Calculated properties

At the DFT (r2SCAN) level, AgPS2 [No. 148] shows an elastic stiffness constant C11 of 72.7 GPa, an elastic stiffness constant C12 of 33.1 GPa, an elastic stiffness constant C13 of 29.9 GPa, an elastic stiffness constant C33 of 28.5 GPa, an elastic stiffness constant C44 of 14.1 GPa and an elastic stiffness constant C14 of 1.8 GPa.

At the DFT (r2SCAN) level, BiGeF5 [P1] shows an elastic stiffness constant C11 of 14.4 GPa, an elastic stiffness constant C12 of 10.2 GPa, an elastic stiffness constant C13 of 8.4 GPa, an elastic stiffness constant C22 of 34.0 GPa, an elastic stiffness constant C23 of 11.4 GPa and an elastic stiffness constant C33 of 38.6 GPa.

At the DFT (r2SCAN) level, TaTiCu6S8 [No. 115] shows an elastic stiffness constant C11 of 69.5 GPa, an elastic stiffness constant C12 of 35.6 GPa, an elastic stiffness constant C13 of 15.6 GPa, an elastic stiffness constant C33 of 91.8 GPa, an elastic stiffness constant C44 of 18.1 GPa and an elastic stiffness constant C66 of 37.3 GPa.

At the DFT (r2SCAN) level, olivine-type Al2MgS4 shows an elastic stiffness constant C11 of 110 GPa, an elastic stiffness constant C12 of 44.3 GPa, an elastic stiffness constant C13 of 37.6 GPa, an elastic stiffness constant C22 of 124 GPa, an elastic stiffness constant C23 of 38.3 GPa and an elastic stiffness constant C33 of 178 GPa.

According to DFT (r2SCAN), In3Rh2Y2 [No. 12] has an elastic stiffness constant C44 of 58.7 GPa, an elastic stiffness constant C55 of 49.0 GPa, an elastic stiffness constant C66 of 28.5 GPa, an elastic stiffness constant C15 of -1.1 GPa, an elastic stiffness constant C25 of -5.0 GPa and an elastic stiffness constant C35 of 21.1 GPa.

According to DFT (r2SCAN), Ga4Ag4Mg3 [No. 12] has an elastic stiffness constant C11 of 148 GPa, an elastic stiffness constant C12 of 67.2 GPa, an elastic stiffness constant C13 of 39.8 GPa, an elastic stiffness constant C22 of 139 GPa, an elastic stiffness constant C23 of 47.8 GPa and an elastic stiffness constant C33 of 97.3 GPa.

At the r2SCAN+U level, CoSrBaO4 [No. 11] shows an elastic stiffness constant C46 of -7.6 GPa.

According to DFT (r2SCAN), ZnMgS2 [No. 33] has an elastic stiffness constant C11 of 105 GPa, an elastic stiffness constant C12 of 55.0 GPa, an elastic stiffness constant C13 of 44.0 GPa, an elastic stiffness constant C22 of 104 GPa, an elastic stiffness constant C23 of 45.9 GPa and an elastic stiffness constant C33 of 115 GPa.

According to r2SCAN+U, VCaSi4O11 [No. 33] has an elastic stiffness constant C11 of 108 GPa, an elastic stiffness constant C12 of 35.5 GPa, an elastic stiffness constant C13 of 41.8 GPa, an elastic stiffness constant C22 of 33.0 GPa, an elastic stiffness constant C23 of 27.7 GPa and an elastic stiffness constant C33 of 124 GPa.

According to DFT (r2SCAN), bodieite (Bi2SO10Te2) has an elastic stiffness constant C11 of 73.2 GPa, an elastic stiffness constant C12 of 21.9 GPa, an elastic stiffness constant C13 of 34.5 GPa, an elastic stiffness constant C22 of 54.4 GPa, an elastic stiffness constant C23 of 14.6 GPa and an elastic stiffness constant C33 of 111 GPa.

According to DFT (r2SCAN), WBi6O12 [No. 148] has an elastic stiffness constant C15 of -6.2 GPa.

According to DFT (r2SCAN), Y2Zn3Ga [Pmm2] has an elastic stiffness constant C11 of 99.3 GPa, an elastic stiffness constant C12 of 49.8 GPa, an elastic stiffness constant C13 of 47.6 GPa, an elastic stiffness constant C22 of 170 GPa, an elastic stiffness constant C23 of 40.4 GPa and an elastic stiffness constant C33 of 173 GPa.

At the r2SCAN+rVV10 level, C24H22O4 [No. 2] shows an elastic stiffness constant C45 of 2.3 GPa, an elastic stiffness constant C46 of 6.8 GPa and an elastic stiffness constant C56 of -1.5 GPa.

According to DFT (r2SCAN), Ga3Au4AgSr2 [No. 115] has an elastic stiffness constant C11 of 99.3 GPa, an elastic stiffness constant C12 of 49.4 GPa, an elastic stiffness constant C13 of 75.2 GPa, an elastic stiffness constant C33 of 98.5 GPa, an elastic stiffness constant C44 of 19.4 GPa and an elastic stiffness constant C66 of 14.2 GPa.

According to DFT (r2SCAN), Sc4SiS3 [No. 139] has an elastic stiffness constant C11 of 232 GPa, an elastic stiffness constant C12 of 33.5 GPa, an elastic stiffness constant C13 of 33.4 GPa, an elastic stiffness constant C33 of 213 GPa, an elastic stiffness constant C44 of 51.8 GPa and an elastic stiffness constant C66 of 52.3 GPa.

At the DFT (r2SCAN) level, Sn5Ag6Ca3 [No. 71] shows an elastic stiffness constant C11 of 115 GPa, an elastic stiffness constant C12 of 51.6 GPa, an elastic stiffness constant C13 of 41.1 GPa, an elastic stiffness constant C22 of 93.9 GPa, an elastic stiffness constant C23 of 48.5 GPa and an elastic stiffness constant C33 of 88.0 GPa.